At the r²SCAN+U+rVV10 level, the sodium thallium titanium bromide NaTl₂TiBr₆ [P-1] shows an effective mass of electrons of 4.20 m₀.
At the r2SCAN level, intermetallic Mg₆Ag₅Ga [Cmmm] shows a Bader volume averaged over Mg sites of 6.3 Å³, a Bader volume averaged over Ag sites of 29.8 Å³ and a Bader volume averaged over Ga sites of 30.1 Å³.
At the r²SCAN+rVV10 shifted to the HSE06 gap level, chalconatronite (Na₂Cu(CO₃)₂·3H₂O) shows a direct absorption onset at α = 1 μm⁻¹ of 4.27 eV, a theoretical optical absorption onset relative to E_g of 0.32 eV, a direct absorption onset at α = 10 μm⁻¹ of 4.57 eV, an α_dir(589 nm) of 0.00 per μm and a theoretical maximum power conversion efficiency of a 0.5 μm thick solar cell from direct absorption of 0.0 %.
According to r²SCAN+rVV10, the thallium silver neptunium bromide TlAgNpBr₆ [P-31c] has a net magnetization of 0.33 μ_B/atom.
At the r2SCAN level, intermetallic CoRu [Pmma] shows a real part ε_1 of the complex permittivity for 633 nm light of -11 and an imaginary permittivity ε″ at 633 nm of 43.
According to r2SCAN, YAgAl3 [I-4m2] has a bulk modulus B of 85 GPa.
According to r2SCAN, B33 ZrPd has an absorption cross section per particle volume (C_abs/V) for a small sphere immersed in water, 400 to 700 nm of 17 μm²/μm³ and an absorption cross section per particle volume (C_abs/V) for a small sphere immersed in water, 700 to 1350 nm of 4.9 μm²/μm³.
At the r²SCAN+U level, BaLaFeTiO₆ [F-43m] shows a ⟨μ_spin(Fe)⟩ including induced moments of 5 μ_B.
According to r²SCAN+rVV10, CsCuUS3 [Cmcm] has a Cu atomic magnetic moment μ(Cu) of -0.04 μ_B and a U atomic magnetic moment μ(U) of 1.92 μ_B.
According to r2SCAN, UAsSe [P4/nmm] has a mean net atomic charge of U from Bader analysis of 1.77 e, a mean net atomic charge of As from Bader analysis of -0.62 e and a mean net atomic charge of Se from Bader analysis of -1.15 e.
At the r2SCAN level, SrRh2SnSb [P4/nmm] shows a real part ε_1 of the complex permittivity for 633 nm light of -5.3 and an imaginary permittivity ε″ at 633 nm of 11.
According to r2SCAN, intermetallic Sc₂FeRhGa₄ [Amm2] has a n(Ga 4s) per atom summed over filled states of 1.1, an occupied Ga 4s band centre relative to E_F of -6.90 eV, a n(Ga 4p) per atom summed over filled states of 2.4 and an occupied Ga 4p band centre relative to E_F of -3.15 eV.